CoPtNi (100) surface (space group Imm2), 6.6 Å film by DFT (PBE) -> avg. NN distance rNN 2.475 Å, geometric slab thickness excluding atomic radii 5.213 Å, shortest interatomic distance 2.424 Å
ordered CoGe₀.₂₅Si₀.₇₅ (space group R3), neutral antisite Co on the Ge sublattice (Co_Ge), 32-atom cell by DFT (PBEsol) (remark: doubtful: the moment doesn't fit the electron count, so bands are partly filled on this k-mesh) -> M_tot per cell 4.453 Bohr magnetons, largest single-site spin moment (m_max) 1.737 Bohr magnetons